CB electrons in orthorhombic Al1 Bi3 O6 (Cmc2_1, No. 36) was studied in HSE06 + SOC, where its Seebeck coefficient at 300 K and a carrier concentration of 1e+18 cm⁻³ equals -609 μV K⁻¹, its Seebeck coefficient at 300 K and a carrier concentration of 1e+19 cm⁻³ equals -412 μV K⁻¹, its Seebeck coefficient at 300 K and a carrier concentration of 1e+20 cm⁻³ equals -218 μV K⁻¹ and its Seebeck coefficient at 300 K and a carrier concentration of 1e+21 cm⁻³ equals -51 μV K⁻¹. Within HSE06 + SOC, hole carriers in cubic La1 P3 Sr3 (P2_13, No. 198) is found to have a Seebeck coefficient at 300 K and a carrier concentration of 1e+18 cm⁻³ of 444 μV K⁻¹, a Seebeck coefficient at 300 K and a carrier concentration of 1e+19 cm⁻³ of 253 μV K⁻¹, a Seebeck coefficient at 300 K and a carrier concentration of 1e+20 cm⁻³ of 108 μV K⁻¹ and a Seebeck coefficient at 300 K and a carrier concentration of 1e+21 cm⁻³ of 25 μV K⁻¹. Within r2SCAN + SOC, hole carriers in tetragonal Al1 Ge1 Sm1 (I4_1md, No. 109) (remark: The undoped crystal's own electrons and holes change the coefficient by 10 μV/K or more up to 10²⁰ per cm³ at 300 K, up to 10²⁰ at 600 K and up to 10²¹ at 900 K, and the second set's often at heavier doping and lower temperature too. Those values, of which some even have their sign reversed, hang on the overlap, and on giving electrons and holes the same relaxation time. r2SCAN can close a real gap. In the DFT code and without spin-orbit coupling, HSE06 gives these bands no gap) is found to have a Seebeck coefficient at 300 K and a carrier concentration of 1e+18 cm⁻³ of -2 μV K⁻¹, a Seebeck coefficient at 300 K and a carrier concentration of 1e+19 cm⁻³ of 4 μV K⁻¹, a Seebeck coefficient at 300 K and a carrier concentration of 1e+20 cm⁻³ of 50 μV K⁻¹ and a Seebeck coefficient at 300 K and a carrier concentration of 1e+21 cm⁻³ of 38 μV K⁻¹. Electrons in β-SrSi2 (I41/amd) was studied in r2SCAN + SOC (remark: The undoped crystal's own electrons and holes change the coefficient by 10 μV/K or more up to 10²¹ per cm³ at 300 K, up to 10²¹ at 600 K and up to 10²¹ at 900 K, and the second set's often at heavier doping and lower temperature too. Those values hang on the overlap, and on giving electrons and holes the same relaxation time. r2SCAN can close a real gap. HSE06 gives these bands no gap), where its Seebeck coefficient at 300 K and a carrier concentration of 1e+18 cm⁻³ equals -1 μV K⁻¹, its Seebeck coefficient at 300 K and a carrier concentration of 1e+19 cm⁻³ equals -1 μV K⁻¹, its Seebeck coefficient at 300 K and a carrier concentration of 1e+20 cm⁻³ equals -2 μV K⁻¹ and its Seebeck coefficient at 300 K and a carrier concentration of 1e+21 cm⁻³ equals -3 μV K⁻¹. Within r2SCAN + SOC, electrons in InSiTe3 (C2/m) (remark: The undoped crystal's own electrons and holes change the coefficient by 10 μV/K or more up to 10¹⁸ per cm³ at 600 K and up to 10¹⁹ at 900 K, and the second set's often at heavier doping and lower temperature too. Those values hang on the gap, and on giving electrons and holes the same relaxation time. r2SCAN usually makes a gap too narrow. HSE06 gives these bands a gap of 0.91 eV) is found to have a Seebeck coefficient at 300 K and a carrier concentration of 1e+18 cm⁻³ of -497 μV K⁻¹, a Seebeck coefficient at 300 K and a carrier concentration of 1e+19 cm⁻³ of -302 μV K⁻¹, a Seebeck coefficient at 300 K and a carrier concentration of 1e+20 cm⁻³ of -132 μV K⁻¹ and a Seebeck coefficient at 300 K and a carrier concentration of 1e+21 cm⁻³ of -45 μV K⁻¹. Within HSE06 + SOC, hole carriers in monoclinic Ag1 As1 O5 Ti1 (C2/c, No. 15) (remark: The holes are so heavy that they may hop rather than move in bands, which the calculation assumes) is found to have a Seebeck coefficient at 300 K and a carrier concentration of 1e+18 cm⁻³ of 748 μV K⁻¹, a Seebeck coefficient at 300 K and a carrier concentration of 1e+19 cm⁻³ of 550 μV K⁻¹, a Seebeck coefficient at 300 K and a carrier concentration of 1e+20 cm⁻³ of 352 μV K⁻¹ and a Seebeck coefficient at 300 K and a carrier concentration of 1e+21 cm⁻³ of 156 μV K⁻¹. CB electrons in orthorhombic Ca2 N4 W1 Zn1 (Pmn2_1, No. 31) was studied in r2SCAN + SOC, where its Seebeck coefficient at 300 K and a carrier concentration of 1e+18 cm⁻³ equals -618 μV K⁻¹, its Seebeck coefficient at 300 K and a carrier concentration of 1e+19 cm⁻³ equals -419 μV K⁻¹, its Seebeck coefficient at 300 K and a carrier concentration of 1e+20 cm⁻³ equals -223 μV K⁻¹ and its Seebeck coefficient at 300 K and a carrier concentration of 1e+21 cm⁻³ equals -52 μV K⁻¹. Within HSE06 + SOC, hole carriers in orthorhombic NaClO4 (Cmcm, No. 63) (remark: The holes are so heavy that they may hop rather than move in bands, which the calculation assumes) is found to have a Seebeck coefficient at 300 K and a carrier concentration of 1e+18 cm⁻³ of 799 μV K⁻¹, a Seebeck coefficient at 300 K and a carrier concentration of 1e+19 cm⁻³ of 601 μV K⁻¹, a Seebeck coefficient at 300 K and a carrier concentration of 1e+20 cm⁻³ of 403 μV K⁻¹ and a Seebeck coefficient at 300 K and a carrier concentration of 1e+21 cm⁻³ of 210 μV K⁻¹.